{"formula": "La₂RuSi", "sg": "R3m", "case": "Ruᵢ× center, 28-atom cell", "xc": "GGA-PBEsol", "remark": "doubtful: the average over energy may be far from the value at the Fermi level itself, and can even change the other way", "N(E) within ~0.4 eV of E_F [states/eV per atom]": 0.977}
{"formula": "In3GaP3As", "sg": "P3m1", "xc": "HSEsol", "calculated widest gap in the density of states around E_F [eV]": 0.770, "calculated E_gap (HOMO-LUMO) [eV]": 0.770}
{"formula": "Ga2Se5", "sg": "C2/m", "case": "sheet, 1 layer", "xc": "MGGAC", "ionization potential (IP) [eV]": 6.05}
{"formula": "Ti3Co4Cu", "sg": "R-3m", "case": "Fe substituting for Co (next to 6 Co, 3 Cu and 5 Ti), 1 in 16", "xc": "r²SCAN", "remark": "doubtful: the cells may be in different spin or electronic states, so their differences needn't come from the stated change", "substitution energy E_sub [eV]": 0.41}
{"formula": "half-Heusler TiPtGe", "xc": "PBEsol+DMFT", "largest local d moment surviving at long times in the paramagnet [Bohr magnetons]": 0.000, "instantaneous d-shell moment (maximum over sites) [Bohr magnetons]": 1.573}
{"formula": "MgAg₂GeSe₄", "sg": "I4̄", "case": "Pb_Ag center (site 2 of 2), 1 in 8", "xc": "GGA-PBEsol", "calculated E_gap (HOMO-LUMO) [eV]": 0.000}
{"formula": "FeCo₃Ni", "sg": "R3m", "case": "Ru_Fe center, 1 in 7", "xc": "GGA-PBEsol", "substitution energy E_sub [eV]": 0.39}
{"formula": "UNi₄Pt", "sg": "R3m", "xc": "r²SCAN", "bulk modulus [GPa]": 206}